First-principles data

We ran transition-state theory on HSE06-D3(BJ)//r2SCAN+rVV10 on the reaction O-H* + MoCl5 → O-MoCl4* + HCl at a full inhibitor layer of (dimethylamino)trimethylsilane (bound by SiMe3(NMe2) + H* → SiC3H9* + C2H7N; 0.7 per nm²) on methylated amorphous SiO$_{2}$ as a model for SiOCH, with 2.8 Si–CH$_{3}$ nm⁻² and 1.4 OH nm⁻² (1.45 nm² surface unit cell, gas-phase pressure of 10 Pa) (remark: not checked against measurements; one patch of a glass that a learned potential made; the slab may have a lower form; with estimated vibrations) and found that its log10 of the net rate per site in s⁻¹ at 250 °C, for this reaction in the absence of competing ones is -16.2, its log10 of the net rate per site in s⁻¹ at 400 °C, for this reaction in the absence of competing ones is -12.8 and its log10 of the net rate per site in s⁻¹ at 550 °C, for this reaction in the absence of competing ones is -10.6.
We ran transition-state theory on HSE06-D3(BJ)//r2SCAN+rVV10 on the reaction N-H* + HfCp2Cl2 → N-Hf(C5H5)2Cl* + HCl (HfCp2Cl2 = dichlorobis(cyclopentadienyl)hafnium) at a full inhibitor layer of acetylacetone (enol) (bound by Hacac + NH2* → C5H7O2* + NH3; 3.4 per nm²) on amorphous Si$_{3}$N$_{4}$ film surface with NH$_{2}$ and NH site densities of 4.3 and 4.3 nm⁻², respectively (1.16 nm² surface unit cell, gas-phase pressure of 10 Pa) (remark: not checked against measurements; from a constrained structure, not a true saddle; its edge-sharing tetrahedra may be unusually reactive; one patch of a glass that a learned potential made; the final products' energy is unknown; the slab has a lower form; with estimated vibrations) and found that its log10 of the net rate per site in s⁻¹ at 150 °C, for this reaction in the absence of competing ones is -101.9, its log10 of the net rate per site in s⁻¹ at 250 °C, for this reaction in the absence of competing ones is -82.9 and its log10 of the net rate per site in s⁻¹ at 350 °C, for this reaction in the absence of competing ones is -70.0.
When the reaction Mo(CO)6 → Mo(CO)5* + CO* at a full inhibitor layer of iodoethane (bound by EtI → C2H4* + I* + ½ H2; 2.7 per nm²), less one molecule per cell, on pristine W(110) (1.48 nm² surface unit cell, gas-phase pressure of 10 Pa) is calculated with transition-state theory on optB88-vdW//r2SCAN+rVV10 (remark: not checked against measurements; an upper limit; other bonds change too; the inhibitors move aside, over an unknown barrier; the reference layer relaxed to a lower form; with estimated vibrations), the log10 of the net rate per site in s⁻¹ at 150 °C, for this reaction in the absence of competing ones is 4.2, the log10 of the net rate per site in s⁻¹ at 250 °C, for this reaction in the absence of competing ones is 4.2 and the log10 of the net rate per site in s⁻¹ at 350 °C, for this reaction in the absence of competing ones is 4.1.
When the reaction Ru(tmm)(CO)3 → Ru(tmm)(CO)3* (between the inhibitors; Ru(tmm)(CO)3 = tricarbonyl(trimethylenemethane)ruthenium) at a full inhibitor layer of acetylacetone (enol) (bound by Hacac → C5H7O2* + ½ H2; 2.5 per nm²), less one molecule per cell, on pristine Ru(0001) (1.57 nm² surface unit cell, gas-phase pressure of 10 Pa) is calculated with transition-state theory on r2SCAN+rVV10 (remark: not checked against measurements; from a constrained structure, not a true saddle; the top may be a constrained point on the way into the layer; with estimated vibrations), the log10 of the net rate per site in s⁻¹ at 150 °C, for this reaction in the absence of competing ones is 4.2, the log10 of the net rate per site in s⁻¹ at 250 °C, for this reaction in the absence of competing ones is 4.2 and the log10 of the net rate per site in s⁻¹ at 350 °C, for this reaction in the absence of competing ones is 4.0.